Computed values

HfN (P63/mmc) was studied in DFT-HSE06, where its mean density of states in a window of roughly ±0.4 eV centred on EF equals 0.199 states/eV per atom. A neutral vacant aluminum site (site 6 of 9) in Al3NiPt (P3m1) (45 atoms per supercell) was studied in DFT-r2SCAN, where its mean density of states in a window of roughly ±0.4 eV centred on EF equals 0.266 states/eV per atom. Within GAM, In3AgTi4 (I4/mmm) is found to have a mean density of states in a window of roughly ±0.4 eV centred on EF of 1.108 states/eV per atom. Nb3B2 (P4/mbm) was studied in DFT-r2SCAN, where its mean density of states in a window of roughly ±0.4 eV centred on EF equals 0.303 states/eV per atom. Within DFT (LDA), magnesium-site indium in Sn2Cu2Mg2Sr (R-3m) (1-in-8 replacement) is found to have a mean density of states in a window of roughly ±0.4 eV centred on EF of 0.264 states/eV per atom. Within DFT-PBEsol, manganese-site magnesium in MnAgSe2 (R3m) (1-in-7 replacement) (remark: not the ground state) is found to have a mean density of states in a window of roughly ±0.4 eV centred on EF of 0.448 states/eV per atom, a spin polarisation in the vicinity of the Fermi level of 34.31 %, a net spin magnetization integrated over the cell of 22.95 μ_B and a maximum local spin moment of 3.616 μ_B. Within r2SCAN+rVV10, manganese-site vanadium in Al12Mn (Im-3) (1-in-4 replacement) is found to have a mean density of states in a window of roughly ±0.4 eV centred on EF of 0.318 states/eV per atom. Within r2SCAN+SOC, TaHf2VC4 (R-3m) is found to have a mean density of states in a window of roughly ±0.4 eV centred on EF of 0.322 states/eV per atom. Copper-site silver in eta-carbide-type Cu2Ti4O (1-in-8 replacement) was studied in DFT-PBEsol, where its mean density of states in a window of roughly ±0.4 eV centred on EF equals 0.904 states/eV per atom, its spin polarisation in the vicinity of the Fermi level equals -2.09 %, its net spin magnetization integrated over the cell equals 1.309 μ_B and its maximum local spin moment equals 0.100 μ_B. Au2PdLa3Mg3 (P31m) was studied in rMGGAC, where its mean density of states in a window of roughly ±0.4 eV centred on EF equals 0.851 states/eV per atom. A neutral aluminum-on-magnesium antisite (14-fold site) in Al4Mg8Ca (C2/m) (26 atoms per supercell) was studied in DFT-HSE06, where its mean density of states in a window of roughly ±0.4 eV centred on EF equals 0.344 states/eV per atom. Within optPBE-vdW, a neutral Ta vacancy (next to 5 Si, 6 Ta and 4 V) in Ta5V5Si6 (Amm2) (32-atom cell) is found to have a mean density of states in a window of roughly ±0.4 eV centred on EF of 0.682 states/eV per atom. Zinc-site mercury in ZnCaF5 (C2/c) (1-in-4 replacement) was studied in DFT-PBEsol, where its mean density of states in a window of roughly ±0.4 eV centred on EF equals 0.562 states/eV per atom. Manganese-site copper in GaFeMnCr (F-43m) (1-in-8 replacement) was studied in DFT-PBEsol, where its mean density of states in a window of roughly ±0.4 eV centred on EF equals 0.997 states/eV per atom. A neutral native gold interstitial in Zn2AuMg5 (Fmmm) (32 atoms per supercell) was studied in DFT-HSE06, where its mean density of states in a window of roughly ±0.4 eV centred on EF equals 0.268 states/eV per atom. Boron-site selenium in AlB2-type TiB2 (1-in-16 replacement) was studied in DFT-PBEsol, where its mean density of states in a window of roughly ±0.4 eV centred on EF equals 0.278 states/eV per atom.